* nitrided SiO2 on the polar faces of 4H-SiC, C atom (bonded to 4 Si at 1.87 to 1.91 Å; 4.9 Å from the defect's centre; 3.8 Å into the 4H-SiC from the interface at the Si face (0001) of 4H-SiC) at interstitial H (charge -1; 7.1 Å into the 4H-SiC from the interface at the C face (000-1) of 4H-SiC) in a stack: hybrid DFT (HSE06) (remark: one small model of the interface) C IAO charge (ground state) -1.06 e